Calculated properties

HISS predicts that a V_O–N complex near the m-HfO₂(001)/a-SiO₂ interface (5.9 Å from interface 1 in m-HfO₂) (remark: one site in one model; a nearby site is lower; a lower state of another sort isn't counted; the same calculation in HSE06 missed its lab check) has a trap energy above the monoclinic HfO₂ valence band, +5/+4 transition of 0.76 eV.